{"formula": "surface reaction Si₂H₆(ads) + F(ads) → SiH₃SiH₂(ads) + HF(ads) on Si-terminated IrSi(011) (lattice parameters b < a < c)", "xc": "rev-vdW-DF2", "remark": "not checked against measurements; an adsorbate has partly split", "surface reaction energy ΔE, each adsorbate in its own cell [eV]": -0.39}